Computed values

compound	symmetry	case	method	E_surf [J/m²]
TiMoTaC3(010) surface	#12	9.3 Å film	PBEsol	3.6